Relaxed structures from a DFT study of atomic I adsorbed on Si-terminated tetragonal WSi2(112) precovered with 14.5 O per nm²

They can include metastable forms and reference structures, such as a clean host or a free molecule. Learned potentials proposed many of the starting structures, and made any amorphous part.

A slab (IO18Si60W24), relaxed in rev-vdW-DF2 with the first 48 atoms held:
103
Lattice="12.8777 0 0 -3.2607 9.6582 0 0 0 25" pbc="T T F"
Si 3.079 3.092 6
Si 9.518 3.092 6
Si -0.154 6.311 6
Si 6.285 6.311 6
Si 3.051 9.531 6
Si 9.49 9.531 6
Si 5.51 2.3 6.67
Si 11.949 2.3 6.67
Si 2.276 5.519 6.67
Si 8.715 5.519 6.67
Si -0.957 8.739 6.67
Si 5.482 8.739 6.67
W 1.479 1.485 7.322
W 7.918 1.485 7.322
W 4.685 4.705 7.322
W 11.124 4.705 7.322
W 1.451 7.924 7.322
W 7.89 7.924 7.322
Si 3.887 0.671 7.973
Si 10.326 0.671 7.973
Si 0.654 3.89 7.973
Si 7.093 3.89 7.973
Si 3.86 7.109 7.973
Si 10.299 7.109 7.973
Si 3.085 3.098 8.643
Si 9.524 3.098 8.643
Si -0.148 6.317 8.643
Si 6.29 6.317 8.643
Si 3.057 9.537 8.643
Si 9.496 9.537 8.643
W 5.493 2.283 9.294
W 11.932 2.283 9.294
W 2.26 5.503 9.294
W 8.699 5.503 9.294
W -0.973 8.722 9.294
W 5.465 8.722 9.294
Si 1.462 1.468 9.946
Si 7.901 1.468 9.946
Si 4.668 4.688 9.946
Si 11.107 4.688 9.946
Si 1.435 7.907 9.946
Si 7.874 7.907 9.946
Si 3.893 0.676 10.616
Si 10.332 0.676 10.616
Si 0.66 3.896 10.616
Si 7.099 3.896 10.616
Si 3.866 7.115 10.616
Si 10.304 7.115 10.616
W 3.069 3.088 11.2
W 9.527 3.083 11.201
W -0.15 6.306 11.194
W 6.274 6.312 11.213
W 3.057 9.529 11.202
W 9.482 9.532 11.216
Si 5.44 2.322 12.047
Si 8.671 5.538 12.018
Si -0.995 8.764 12.037
Si 11.898 2.255 12.09
Si 2.213 5.486 12.052
Si 5.417 8.687 12.073
Si 8.029 1.514 12.548
Si 11.248 4.727 12.541
Si 7.971 7.96 12.538
Si 1.581 1.522 12.574
Si 4.756 4.743 12.552
Si 1.551 7.978 12.552
W 7.148 3.864 13.133
W 10.355 7.068 13.133
W 3.917 0.644 13.181
W 10.334 0.648 13.242
W 0.698 3.868 13.22
W 3.858 7.094 13.237
O 8.968 3.812 14.537
O -0.689 6.986 14.523
O 5.735 0.592 14.566
O 2.533 3.674 14.748
Si 6.814 5.629 14.785
Si -2.876 8.825 14.774
Si 6.311 2.204 14.905
Si 9.553 5.409 14.907
Si -0.142 8.592 14.924
O 12.173 0.391 15.019
O -0.146 3.088 15.034
O 3.047 6.327 15.035
O 5.694 6.818 15.04
O 6.282 9.484 15.021
Si 11.588 1.964 15.067
Si 9.151 2.194 15.09
Si 1.924 5.181 15.059
Si -0.5 5.363 15.089
Si 5.108 8.393 15.059
Si 2.677 8.628 15.11
Si 3.44 2.262 15.225
O 4.973 2.767 15.71
O 8.149 5.945 15.71
O -1.564 9.048 15.734
O 7.689 1.922 15.822
O 10.909 5.119 15.835
O 1.222 8.332 15.856
O 10.411 2.228 16.198
O 0.757 5.422 16.202
O 3.95 8.676 16.202
I 2.43 1.985 17.499

A slab (IO18Si60W24), relaxed in rev-vdW-DF2 with the first 48 atoms held:
103
Lattice="12.8777 0 0 -3.2607 9.6582 0 0 0 25" pbc="T T F"
Si 3.079 3.092 6
Si 9.518 3.092 6
Si -0.154 6.311 6
Si 6.285 6.311 6
Si 3.051 9.531 6
Si 9.49 9.531 6
Si 5.51 2.3 6.67
Si 11.949 2.3 6.67
Si 2.276 5.519 6.67
Si 8.715 5.519 6.67
Si -0.957 8.739 6.67
Si 5.482 8.739 6.67
W 1.479 1.485 7.322
W 7.918 1.485 7.322
W 4.685 4.705 7.322
W 11.124 4.705 7.322
W 1.451 7.924 7.322
W 7.89 7.924 7.322
Si 3.887 0.671 7.973
Si 10.326 0.671 7.973
Si 0.654 3.89 7.973
Si 7.093 3.89 7.973
Si 3.86 7.109 7.973
Si 10.299 7.109 7.973
Si 3.085 3.098 8.643
Si 9.524 3.098 8.643
Si -0.148 6.317 8.643
Si 6.29 6.317 8.643
Si 3.057 9.537 8.643
Si 9.496 9.537 8.643
W 5.493 2.283 9.294
W 11.932 2.283 9.294
W 2.26 5.503 9.294
W 8.699 5.503 9.294
W -0.973 8.722 9.294
W 5.465 8.722 9.294
Si 1.462 1.468 9.946
Si 7.901 1.468 9.946
Si 4.668 4.688 9.946
Si 11.107 4.688 9.946
Si 1.435 7.907 9.946
Si 7.874 7.907 9.946
Si 3.893 0.676 10.616
Si 10.332 0.676 10.616
Si 0.66 3.896 10.616
Si 7.099 3.896 10.616
Si 3.866 7.115 10.616
Si 10.304 7.115 10.616
W 9.523 3.105 11.197
W -0.137 6.304 11.179
W 6.271 6.327 11.219
W 3.051 9.527 11.176
W 9.513 9.541 11.188
W 3.063 3.105 11.305
Si -0.872 8.698 11.926
Si 11.844 2.219 11.999
Si 2.172 5.504 12.049
Si 5.513 2.273 12.077
Si 8.676 5.639 12.098
Si 5.378 8.68 12.091
Si 1.419 1.536 12.503
Si 4.908 4.631 12.531
Si 11.203 4.808 12.542
Si 7.993 1.551 12.557
Si 1.619 7.957 12.574
Si 8.12 8.064 12.725
W 10.226 0.657 13.185
W 0.529 3.87 13.221
W 7.209 3.889 13.183
W 3.855 6.97 13.215
W -2.393 7.166 13.161
W 4.011 0.622 13.257
O 1.818 0.868 14.005
O 6.032 0.616 14.438
O 9.164 3.874 14.532
O -0.324 7.029 14.531
O -0.113 2.772 14.669
O 6.082 7.034 14.664
Si 5.901 8.689 14.735
O 3.307 5.91 14.797
Si -2.235 9.166 14.911
Si 6.579 2.211 14.993
Si 9.701 5.486 14.954
Si 3.148 8.696 14.958
Si 11.751 1.465 15.072
Si 9.37 2.248 15.066
Si 3.87 2.304 15.09
Si 2.108 4.817 15.073
Si -0.322 5.447 15.115
Si 0.364 8.518 15.09
Si 6.816 5.583 15.224
O 2.806 3.409 15.608
O -0.116 0.357 15.751
O 8.355 5.991 15.769
O 4.59 8.874 15.764
O 7.939 2.004 15.899
O 11.091 5.226 15.859
O 1.807 8.3 15.884
O 5.241 2.497 15.956
O -0.945 8.994 15.983
O 10.649 2.147 16.13
O 0.972 5.346 16.169
I 5.667 5.382 17.426

A slab (O18Si60W24), relaxed in rev-vdW-DF2 with the first 48 atoms held:
102
Lattice="12.8777 0 0 -3.2607 9.6582 0 0 0 25" pbc="T T F"
Si 3.079 3.092 6
Si 9.518 3.092 6
Si -0.154 6.311 6
Si 6.285 6.311 6
Si 3.051 9.531 6
Si 9.49 9.531 6
Si 5.51 2.3 6.67
Si 11.949 2.3 6.67
Si 2.276 5.519 6.67
Si 8.715 5.519 6.67
Si -0.957 8.739 6.67
Si 5.482 8.739 6.67
W 1.479 1.485 7.322
W 7.918 1.485 7.322
W 4.685 4.705 7.322
W 11.124 4.705 7.322
W 1.451 7.924 7.322
W 7.89 7.924 7.322
Si 3.887 0.671 7.973
Si 10.326 0.671 7.973
Si 0.654 3.89 7.973
Si 7.093 3.89 7.973
Si 3.86 7.109 7.973
Si 10.299 7.109 7.973
Si 3.085 3.098 8.643
Si 9.524 3.098 8.643
Si -0.148 6.317 8.643
Si 6.29 6.317 8.643
Si 3.057 9.537 8.643
Si 9.496 9.537 8.643
W 5.493 2.283 9.294
W 11.932 2.283 9.294
W 2.26 5.503 9.294
W 8.699 5.503 9.294
W -0.973 8.722 9.294
W 5.465 8.722 9.294
Si 1.462 1.468 9.946
Si 7.901 1.468 9.946
Si 4.668 4.688 9.946
Si 11.107 4.688 9.946
Si 1.435 7.907 9.946
Si 7.874 7.907 9.946
Si 3.893 0.676 10.616
Si 10.332 0.676 10.616
Si 0.66 3.896 10.616
Si 7.099 3.896 10.616
Si 3.866 7.115 10.616
Si 10.304 7.115 10.616
W 9.522 3.101 11.195
W -0.139 6.306 11.183
W 6.277 6.324 11.226
W 3.051 9.527 11.181
W 9.509 9.537 11.19
W 3.056 3.1 11.303
Si -0.877 8.698 11.933
Si 11.836 2.216 12.014
Si 5.495 2.282 12.066
Si 2.17 5.502 12.052
Si 8.7 5.626 12.073
Si 5.377 8.659 12.107
Si 1.401 1.541 12.504
Si 7.998 1.526 12.542
Si 4.878 4.655 12.518
Si 11.205 4.808 12.542
Si 1.61 7.966 12.582
Si 8.102 8.055 12.69
W 7.226 3.887 13.142
W 10.219 0.651 13.197
W 0.524 3.877 13.227
W 3.838 6.979 13.233
W -2.403 7.164 13.169
W 3.998 0.637 13.272
O 1.808 0.873 14.006
O 5.996 0.645 14.473
O 9.173 3.88 14.53
O -0.344 7.031 14.543
O -0.113 2.781 14.688
Si 5.845 8.712 14.746
Si 6.992 5.708 14.769
O 3.291 5.926 14.839
O 5.986 7.016 14.857
Si -2.249 9.172 14.909
Si 6.577 2.238 14.967
Si 9.721 5.489 14.96
Si 3.115 8.713 14.971
Si 11.748 1.476 15.075
Si 9.368 2.249 15.064
Si 3.863 2.35 15.088
Si 2.089 4.836 15.085
Si -0.332 5.448 15.127
Si 0.342 8.524 15.098
O 2.78 3.426 15.627
O 8.297 5.982 15.742
O 12.748 0.357 15.754
O 4.551 8.913 15.793
O 7.926 2.036 15.889
O 5.253 2.648 15.908
O 11.083 5.222 15.89
O 1.779 8.315 15.904
O -0.967 8.998 15.99
O 10.64 2.15 16.135
O 0.954 5.357 16.187
